First-principles data

| crystal | symmetry | case | method | remark | result | experimental value |
|---|---|---|---|---|---|---|
| tetragonal ordered Sc0.5In0.5N | I4_1/amd | - | MACE-MPA-0 (machine-learned potential) | - | cell volume per atom 12.2 Å^3/atom | - |
| Co2OTe | P3m1 | - | r2SCAN meta-GGA | doubtful: it includes the strain energy of another functional's geometry | formation energy -0.33 eV/atom | - |
| Se | P3121 | -1.6% biaxial strain in the (0001) plane | r2SCAN+D3(BJ) | doubtful: it relaxed to a cell whose proportions differ from the given one's by over 8% | calculated energy gap 0.99 eV | unstrained Se (hexagonal, P3121): band gap = 1.74 eV (300 K, direct) |
| monoclinic NiVI2F | C2/m | - | r2SCAN meta-GGA | - | largest on-site spin moment 2.088 μB | - |
| monoclinic AlGa2YN4 | Cm | - | HSE06@PBE | - | calculated lowest direct bandgap 3.054 eV | - |
| hexagonal NbScN2I2 | P-6m2 | -1% axial strain in the [0001] direction | PBE+D3(BJ) | - | ⟨ε_⊥⟩ 0.134 % | - |
| monoclinic PdCo3 | C2/m | - | MEAM (force field) | - | bulk elastic modulus 268 GPa | - |
| Sb2SeTe2 | - | two-dimensional (2D) nanosheet, biaxial in-plane strain ε = -0.5% | PET-OMat-S (machine-learned potential) | - | E_strain 0.338 meV per atom; average in-plane stress (tensile positive) -0.342 N/m | - |
| rhombohedral ZnGaInO4 | R3m | - | DFT (PBEsol) | - | cell volume per atom 11.7 Å^3/atom | - |
| cubic ZrTe | Fm-3m | - | DFT-LDA | doubtful | mean magnitude of the group velocity on the Fermi surface 6.007 10⁵ m/s | - |
| PbCdTe2 | I4/mcm | - | r2SCAN meta-GGA | - | cell length a 8.092 Å; unit-cell parameter c 7.464 Å; mass density 7.811 g/cm^3; mean NN distance 3.030 Å | - |
| orthorhombic ordered NbW0.5Mo0.5Se4 | Pmm2 | -1.5% axial strain in the [001] direction | PBE+D3(BJ) | - | cell volume per atom 20.2 Å^3/atom | - |
| Fe2NO5 | I41/amd | - | CHGNet 0.3.0 (machine-learned potential) | - | cell volume per atom 10.7 Å^3/atom | - |
| tetragonal VSrO2Se | P4/mmm | - | PET-OMat-S (machine-learned potential) | - | cell volume per atom 16.6 Å^3/atom | - |
| rhombohedral NbHf4N5 | R-3m | - | MACE-MPA-0 (machine-learned potential) | without LO-TO splitting | top zone-centre optical mode 467 cm^-1 | - |
| cubic AlP | - | +2.25% (001) biaxial strain | DFT (PBE) | without LO-TO splitting | top zone-centre optical mode 418 cm^-1 | unstrained AlP (zincblende, F-43m): zone-centre TO phonon = 54.5 meV |